{"compound": "F-terminated Si(110) (one F per surface Si atom)", "system": "etch step (*Si)(*SiF)SiF2 + F2(g) → (*SiF)SiF3 + *SiF (F2 breaking the Si-Si back bond; once the site has reacted with 1 F2), in-plane cell area of 1.25 nm²", "method": "r²SCAN+rVV10", "new silicon–fluorine bond length in the product, shorter of two [Å]": 1.58, "length of the new Si-F bond in the product, longer of two [Å]": 1.62}
{"compound": "β-phase Si3N4 (0001) surface functionalized with fluorine at 6.0 atoms/nm² and NH at 6.0 groups/nm²", "system": "etch step (*N)2SiF2 + HF(g) + H2O(g) → (*N)SiF3 + *NH + H2O(g) (HF breaking the Si-N back bond, with H2O as the proton's relay; once the site has reacted with 1 HF; the site also has a dative bond to *NH2), in-plane cell area of 1.50 nm²", "method": "r²SCAN+rVV10", "remark": "other bonds change too", "length of the newly formed Si–F bond in the product [Å]": 1.59, "length of the newly formed N–H bond in the product [Å]": 1.01}
{"compound": "Si0.5Ge0.5(100), with OH on each dimer's Si and H on its Ge, on alternate sides of the row", "system": "etch step (*GeH)(*Si)2Si(OH) + HF(g) + H2O(g) → (*GeH)(*Si)SiF(OH) + *SiH + H2O(g) (HF breaking the Si-Si back bond, with H2O as the proton's relay), at the Si that starts bonded to O at 1.66, Si at 2.35, Si at 2.36 and Ge at 2.47 Å, whose 2.35 Å bond breaks, 1.22 nm² cell", "method": "r²SCAN+rVV10", "remark": "one random arrangement of the alloy; other bonds change too", "length of the newly formed Si–F bond in the product [Å]": 1.61, "length of the newly formed Si–H bond in the product [Å]": 1.48}
{"compound": "a-SiO2 with 2.1 OSiMe3/nm² and 2.1 OH/nm²", "system": "etch step (*O)3Si(OSi(CH3)3) + HF(g) + H2O(g) → (*O)2SiF(OSi(CH3)3) + *OH + H2O(g) (HF breaking the Si-O back bond, with H2O as the proton's relay), at the silicon atom originally bound to oxygen at 1.59, 1.61, 1.65 and 1.65 Å, with the 1.61 Å bond being cleaved, 1.45 nm² slab model", "method": "r²SCAN+rVV10", "remark": "one patch of a glass that a learned potential made; one site of one small amorphous model", "length of the newly formed Si–F bond in the product [Å]": 1.57, "length of the newly formed O–H bond in the product [Å]": 0.96}